Q: What does rev-vdW-DF2 give for dimethylamine (DMA) on clean Cu(110) (coverage 0.93 per nm², intact)?
A: The shortest adsorbate–surface N–Cu distance is 2.07 Å.